Simulation summary

[DD-PBE0 on HSE06 geometries] gallium nitride (GaN), Mn_Ga–Zn_Ga complex, charge 0, spin 3/2, about Cs symmetry, nucleus: Ga with 4 N at 1.93 to 1.97 Å, 3.17 Å from the atom with the most spin, mean of 2 alike: e²qQ/h for ⁶⁹Ga = 11.3 MHz, ∫(ρ↑ − ρ↓) dV over the atom's Voronoi cell = 0.012 electrons
[DD-PBE0 on HSE06 geometries] beta-gallium(III) oxide, Ca_Ga–In_Ga complex, charge +1, spin 1, on the Ga site with 6 O at a mean 2.00 Å and the Ga site with 6 O at a mean 2.00 Å, about C1 symmetry, nucleus: Ga with 6 O at 1.93 to 2.07 Å, 5.26 Å from the atom with the most spin: e²qQ/h for ⁶⁹Ga = 16.5 MHz, ∫(ρ↑ − ρ↓) dV over the atom's Voronoi cell = -0.005 electrons